With r²SCAN+U, we obtain for NiO3Pt [R-3] (600 K) a frequency at which the normalised accumulated lattice thermal conductivity reaches 50% of 79 1/cm and a frequency at which the normalised accumulated lattice thermal conductivity reaches 90% of 146 1/cm.
Calculations on Na2Se2 [P63/mmc] (300 K) with r²SCAN+rVV10 yield a frequency at which the normalised accumulated lattice thermal conductivity reaches 50% of 45 1/cm and a frequency at which the normalised accumulated lattice thermal conductivity reaches 90% of 85 1/cm.
Calculations on Ag2MnSnTe4 [I-42m] (at 300 K) with r²SCAN+rVV10 yield a frequency at which the normalised accumulated lattice thermal conductivity reaches 50% of 21 1/cm and a frequency at which the normalised accumulated lattice thermal conductivity reaches 90% of 68 1/cm.
Calculations on BFeO3 [Pnma] (300 K) with r²SCAN+U yield a frequency at which the normalised accumulated lattice thermal conductivity reaches 50% of 99 1/cm and a frequency at which the normalised accumulated lattice thermal conductivity reaches 90% of 232 1/cm.
Calculations on Ba2ZnGe2O7 [P-421m] (at 600 K) with r²SCAN yield a frequency at which the normalised accumulated lattice thermal conductivity reaches 50% of 39 1/cm and a frequency at which the normalised accumulated lattice thermal conductivity reaches 90% of 316 1/cm.
Calculations on LaO6PtSb [P312] (600 K) with r²SCAN yield a frequency at which the normalised accumulated lattice thermal conductivity reaches 50% of 66 1/cm and a frequency at which the normalised accumulated lattice thermal conductivity reaches 90% of 172 1/cm.
With r²SCAN, we obtain for FeGeRuTi [F-43m] (600 K) a frequency at which the normalised accumulated lattice thermal conductivity reaches 50% of 128 1/cm and a frequency at which the normalised accumulated lattice thermal conductivity reaches 90% of 245 1/cm.
Calculations on skutterudite Sn3Ir2Se3 [R-3] (at 600 K) with r²SCAN yield a frequency at which the normalised accumulated lattice thermal conductivity reaches 50% of 35 1/cm and a frequency at which the normalised accumulated lattice thermal conductivity reaches 90% of 67 1/cm.
With r²SCAN, we obtain for O6PdTeZn [P-31c] (600 K) a frequency at which the normalised accumulated lattice thermal conductivity reaches 50% of 75 1/cm and a frequency at which the normalised accumulated lattice thermal conductivity reaches 90% of 239 1/cm.
With r²SCAN+U, we obtain for DyH3NiO7S [Pnma] (300 K) a frequency at which the normalised accumulated lattice thermal conductivity reaches 50% of 53 1/cm and a frequency at which the normalised accumulated lattice thermal conductivity reaches 90% of 229 1/cm.
With r²SCAN, we obtain for wurtzite BP [P63mc] (at 300 K) a frequency at which the normalised accumulated lattice thermal conductivity reaches 50% of 184 1/cm and a frequency at which the normalised accumulated lattice thermal conductivity reaches 90% of 342 1/cm.
With r²SCAN, we obtain for Be5Se2Te3 [I-4m2] (600 K) a frequency at which the normalised accumulated lattice thermal conductivity reaches 50% of 79 1/cm and a frequency at which the normalised accumulated lattice thermal conductivity reaches 90% of 139 1/cm.
With r²SCAN+rVV10, we obtain for Ba2ScGaS5 [Cmc21] (at 300 K) a frequency at which the normalised accumulated lattice thermal conductivity reaches 50% of 42 1/cm and a frequency at which the normalised accumulated lattice thermal conductivity reaches 90% of 126 1/cm.
Calculations on CoHO5PZn [P-1] (300 K) with r²SCAN+U yield a frequency at which the normalised accumulated lattice thermal conductivity reaches 50% of 56 1/cm and a frequency at which the normalised accumulated lattice thermal conductivity reaches 90% of 148 1/cm.
Calculations on Cu2MgSSiTe3 [Cm] (600 K) with r²SCAN+rVV10 yield a frequency at which the normalised accumulated lattice thermal conductivity reaches 50% of 30 1/cm and a frequency at which the normalised accumulated lattice thermal conductivity reaches 90% of 68 1/cm.
Calculations on LiInSiO4 [Pnma] (at 300 K) with r²SCAN yield a frequency at which the normalised accumulated lattice thermal conductivity reaches 50% of 66 1/cm and a frequency at which the normalised accumulated lattice thermal conductivity reaches 90% of 155 1/cm.
With r²SCAN, we obtain for BiIrZr [F-43m] (600 K) a frequency at which the normalised accumulated lattice thermal conductivity reaches 50% of 55 1/cm and a frequency at which the normalised accumulated lattice thermal conductivity reaches 90% of 101 1/cm.
With r²SCAN, we obtain for α-P3N5 [C2/c] (at 300 K) a frequency at which the normalised accumulated lattice thermal conductivity reaches 50% of 150 1/cm and a frequency at which the normalised accumulated lattice thermal conductivity reaches 90% of 407 1/cm.
With r²SCAN, we obtain for Al5In3O12 [Ia-3d] (300 K) a frequency at which the normalised accumulated lattice thermal conductivity reaches 50% of 59 1/cm and a frequency at which the normalised accumulated lattice thermal conductivity reaches 90% of 301 1/cm.
With r²SCAN+U, we obtain for F6GaInV [P312] (300 K) a frequency at which the normalised accumulated lattice thermal conductivity reaches 50% of 85 1/cm and a frequency at which the normalised accumulated lattice thermal conductivity reaches 90% of 261 1/cm.
With r²SCAN+rVV10, we obtain for AsCrSe3 [Pnma] (300 K) a frequency at which the normalised accumulated lattice thermal conductivity reaches 50% of 55 1/cm and a frequency at which the normalised accumulated lattice thermal conductivity reaches 90% of 116 1/cm.
Calculations on CrMoSe4 [P-6m2] (600 K) with r²SCAN+rVV10 yield a frequency at which the normalised accumulated lattice thermal conductivity reaches 50% of 67 1/cm and a frequency at which the normalised accumulated lattice thermal conductivity reaches 90% of 121 1/cm.
With r²SCAN, we obtain for stannite Cu2MgSe4Sn (300 K) a frequency at which the normalised accumulated lattice thermal conductivity reaches 50% of 24 1/cm and a frequency at which the normalised accumulated lattice thermal conductivity reaches 90% of 64 1/cm.
Calculations on Ca2Cl2CuO2 [I4/mmm] (300 K) with r²SCAN yield a frequency at which the normalised accumulated lattice thermal conductivity reaches 50% of 82 1/cm and a frequency at which the normalised accumulated lattice thermal conductivity reaches 90% of 318 1/cm.
Calculations on orthorhombic AlO3Sm (600 K) with r²SCAN yield a frequency at which the normalised accumulated lattice thermal conductivity reaches 50% of 74 1/cm and a frequency at which the normalised accumulated lattice thermal conductivity reaches 90% of 501 1/cm.
With r²SCAN+rVV10, we obtain for S6Sc2TeTl2 [C2/m] (300 K) a frequency at which the normalised accumulated lattice thermal conductivity reaches 50% of 60 1/cm and a frequency at which the normalised accumulated lattice thermal conductivity reaches 90% of 256 1/cm.
With r²SCAN+U, we obtain for NiMn2O4 [Imma] (at 600 K) a frequency at which the normalised accumulated lattice thermal conductivity reaches 50% of 81 1/cm and a frequency at which the normalised accumulated lattice thermal conductivity reaches 90% of 259 1/cm.
Calculations on As2Ca [P21/m] (300 K) with r²SCAN yield a frequency at which the normalised accumulated lattice thermal conductivity reaches 50% of 56 1/cm and a frequency at which the normalised accumulated lattice thermal conductivity reaches 90% of 147 1/cm.
Calculations on GeLi3NaO4 [I41/a] (300 K) with r²SCAN yield a frequency at which the normalised accumulated lattice thermal conductivity reaches 50% of 50 1/cm and a frequency at which the normalised accumulated lattice thermal conductivity reaches 90% of 127 1/cm.
Calculations on 4H-CSi [P63mc] (600 K) with r²SCAN yield a frequency at which the normalised accumulated lattice thermal conductivity reaches 50% of 203 1/cm and a frequency at which the normalised accumulated lattice thermal conductivity reaches 90% of 400 1/cm.
With r²SCAN+U+rVV10, we obtain for Br6CoZr [C2/c] (300 K) a frequency at which the normalised accumulated lattice thermal conductivity reaches 50% of 29 1/cm and a frequency at which the normalised accumulated lattice thermal conductivity reaches 90% of 59 1/cm.
With r²SCAN, we obtain for CuGaSe3Zn [Cm] (600 K) a frequency at which the normalised accumulated lattice thermal conductivity reaches 50% of 34 1/cm and a frequency at which the normalised accumulated lattice thermal conductivity reaches 90% of 82 1/cm.